Calculated properties

rocksalt barium telluride, (110)-oriented surface, 19.7 Å film by DFT-HSE06 → calculated band gap 1.94 eV